DFT results

* monoclinic Cu2GeSe2Te2Zn (space group #5): the study of doping limits (r2SCAN, against HSE06's band edges) n-type doping limit below the conduction band minimum 0.39 eV, p-type doping limit relative to the valence band maximum -0.10 eV
* tetragonal AgHg2InSe4 (space group #82): HSE06 theoretical energy band gap 0.36 eV
* ScTa2Al4 (space group I4/mmm): r²SCAN ρ_ph(300 K) along the best-conducting direction (r2SCAN) 17.71 uOhm cm, maximum-to-minimum directional resistivity ratio from the r²SCAN functional 1.17, Ziman resistivity ρ_e-ph at T = 77 K (r²SCAN) 2.64 uOhm cm, temperature coefficient of the phonon-limited resistivity at 300 K in r2SCAN 0.377 % per K, Drude momentum relaxation time at T = 300 K calculated with r²SCAN 16.3 fs, plasma energy ħω_p (r2SCAN) 3.92 eV
* c-In2O3, nitrogen at an interstitial site (N_i): r²SCAN binding energy of an extra nitrogen atom to the host lattice -4.52 eV, ΔV on adding one N atom 9.8 Å³, change in total magnetization of the cell upon insertion of one N atom 1 Bohr magnetons
* orthorhombic AlIn2N3 (space group #36): r²SCAN shear modulus μ 77 GPa, elastic modulus (E) 200 GPa
* cubic As3GeTh4 (space group #221): r2SCAN+rVV10 atomic volume 27.2 Å³ per atom
* orthorhombic BH6N (space group #36): r2SCAN+rVV10 depth of the hole polaron level 3.31 eV, self-trapping energy E_ST of a hole 1.168 eV
* monoclinic LiNdO2 (space group #14): DD-RSH-CAM (remark: 4f levels left out) theoretical smallest vertical gap relative to the band gap E_g, both from DD-RSH-CAM 0.34 eV
* rhombohedral Al10Ba7 (space group #166): r²SCAN shear modulus μ 24 GPa, elastic modulus (E) 57 GPa
* tetragonal AgSc4Zn3 (space group #123): r²SCAN bulk modulus B 84 GPa
* 2H-MoS2 (space group P63/mmc): G0W0 with spin-orbit coupling theoretical energy band gap 1.40 eV
* ilmenite-type GeMnO3, (0001) slab: r2SCAN+rVV10 specific surface energy 1.00 J/m2
* Zr4AlC2 (space group Cmcm), (001) surface: PBEsol specific surface energy 1.91 J/m2
* monoclinic Mn2NbS6 (space group #12): r2SCAN+rVV10 sliding energy barrier 2.38 meV/Å^2, interlayer sliding barrier (at the harder gap if there are two) 2.38 meV/Å^2
* tetragonal Cu3MnPt4 (space group #139): r²SCAN density 15.48 g/cm3, ΔE vs. competing phases 7 meV atom⁻¹, cohesion energy 5.04 eV atom⁻¹, N(E_F) 0.41 per eV per atom
* cubic Lu2O7Sn2 (space group #227): r²SCAN depth of the hole polaron level 1.25 eV, self-trapping energy E_ST of a hole 0.39 eV, O-site self-trapped hole (STH) level above the valence band edge 1.25 eV